DFT results

The Sᵢ defect in enargite-type Cu₃SbS₄ (under the most favorable growth conditions for the defect) was studied in r²SCAN with HSE06 band edges (remark: further charges may be stable), where its formation energy with Fermi level in mid gap equals 1.48 eV.